First-principles data

Within r2SCAN meta-GGA, the (11-20) surface of Sc4GaGeC2 [P-6m2] (8.2 Å film) is found to have a surface energy per unit area of 1.43 J m-2.
A (100) slab of Rb₂CrCl₄ (dirubidium tetrachlorochromate) [#139] (7.4 Å film) was studied in r2SCAN+rVV10, where its maximum site-projected spin moment equals 3.609 μB.
As measured, SnO (P4/nmm) has a formation enthalpy of -285.8 kJ/mol (romarchite). α-SnO [P4/nmm] was studied in DFT-LDA (remark: doubtful: it includes the strain energy of another functional's geometry), where its enthalpy of formation equals -1.54 eV per atom.
The V_{Ga}× defect (site 3 of 3) in Ga₃AlP₃As [#25] (32-atom cell, from the pure elements) was studied in r2SCAN meta-GGA, where its formation energy equals 4.33 eV.